DFT results

When ordered W₀.₅Mo₀.₅ (space group Cmme, No. 67) is calculated with GGA-PBEsol, the density is 14.97 g/cm³, the energy above competing phases is 11 meV/atom and the states at Fermi level is 0.51 per eV per atom.
We ran r²SCAN on CoSbTe (space group Pmn2₁, No. 31) and found that its density is 8.16 g/cm³, its energy above competing phases is -21 meV/atom, its cohesive energy is 3.36 eV/atom and its states at Fermi level is 0.22 per eV per atom. As measured, CoSbTe (marcasite type, Pnnm) has a density of 8.11 g/cm³ (298 K, X-ray density).
We ran r²SCAN on Pd6AuAl (space group C2/m) and found that its density is 11.90 g/cm³, its energy above competing phases is 20 meV/atom, its cohesive energy is 4.31 eV/atom and its states at Fermi level is 0.63 per eV per atom.
We ran r2SCAN+rVV10 on Mo₇Bi₈Se₁₂S₁₄ (space group R3, No. 146) and found that its density is 6.15 g/cm³, its energy above competing phases is 16 meV/atom and its cohesive energy is 4.05 eV/atom.
When Pt₂MnLi (space group I4/mmm, No. 139) is calculated with r²SCAN, the density is 13.38 g/cm³, the energy above competing phases is 31 meV/atom, the cohesive energy is 4.71 eV/atom and the states at Fermi level is 0.32 per eV per atom.
When MoTi₇N₈ (space group Cmmm, No. 65) is calculated with r²SCAN, the density is 5.90 g/cm³, the cohesive energy is 6.53 eV/atom and the states at Fermi level is 0.378 per eV per atom.
We ran r2SCANh on W₈Ca₇RaO₃₂ (space group P1, No. 1) and found that its density is 6.36 g/cm³ and its energy above competing phases is 22 meV/atom.
When ordered Sn₀.₇₅Ge₁.₂₅O₃ (space group R-3, No. 148) is calculated with r²SCAN, the density is 5.02 g/cm³ and the cohesive energy is 4.80 eV/atom.
When MgB16N16 (space group R3m) is calculated with r²SCAN, the density is 3.48 g/cm³, the energy above competing phases is 140 meV/atom and the cohesive energy is 6.57 eV/atom.
When Lu2ZrO5 (space group Cmcm) is calculated with r²SCAN, the density is 7.24 g/cm³, the energy above competing phases is 37 meV/atom and the cohesive energy is 7.36 eV/atom.
When Ga₆Co₄K (space group P4/mmm, No. 123) (no spin) is calculated with r²SCAN, the density is 6.34 g/cm³, the cohesive energy is 3.39 eV/atom and the states at Fermi level is 0.418 per eV per atom.
We ran r²SCAN on VGeSi (space group P3₂12, No. 153) and found that its density is 6.24 g/cm³, its energy above competing phases is 109 meV/atom, its cohesive energy is 4.67 eV/atom and its states at Fermi level is 0.44 per eV per atom.